DFT results

With HISS+SOC, we obtain for Ga5Al3P4As4 [P-1, triclinic] (remark: doubtful: it includes the strain energy of another functional's geometry) an energy of mixing from Al2PAs and Ga2PAs in the C2/m structure of 15.32 meV/atom.